Calculated properties

compound; space group; case; method; estimated Stokes shift for trivalent cerium [eV]; predicted full width at half maximum of each of the two Ce³⁺ emission sub-bands at 300 K [meV]
Ba4Sr4Y4Al3SiO17N2F; Cm; site: Y2; an estimate of Ce³⁺'s light (r2SCAN+U ΔSCF and a learned potential's force constants); 0.30; 223